Computed values

r²SCAN on r²SCAN+rVV10 geometries run on α-Al2O3 (0001) (hydroxylated, bridging OH: 15.3 nm⁻²), surface Al atom (bonded to 5 O; 1.4 Å below the adsorbate-free surface's top heavy atom) beside intact adsorbed SnF4, θ = 0.73 nm⁻² (remark: at best metastable, as a reacted form is lower; a bond of the surface opens) finished: Bader effective charge of aluminum in the ground state = 2.50 e, Q_Bader of Al (final state, incl. core-hole charge) = 2.96 e